AuMgBi [R-3m] was studied in PBEsol (remark: without LO-TO splitting), where its highest-frequency Γ mode without LO–TO splitting equals 236 cm⁻¹. Within PET-OMAD-S (machine-learned potential), YAlN2 [C2/m] (remark: without LO-TO splitting) is found to have a highest-frequency Γ mode without LO–TO splitting of 784 cm⁻¹. AlSCl [P3m1] (+1.5% uniaxial strain along [1-100]) was studied in HSE06+D3 (remark: without LO-TO splitting), where its highest-frequency Γ mode without LO–TO splitting equals 587 cm⁻¹. ordered Cs0.5K0.5NaTe [P4mm] was studied in HSE06 (remark: without LO-TO splitting), where its highest-frequency Γ mode without LO–TO splitting equals 177 cm⁻¹.